First-principles data

When Au (Fm-3m) is measured, the mean surface energy is 1.37 J/m² (measurement temperature uncertain). The (0001) surface of 2H-Au (7.2 Å slab) was studied in PBE (remark: doubtful: the k-mesh, or the interpolation on it, may be too coarse), where its surface energy equals 0.66 J/m2.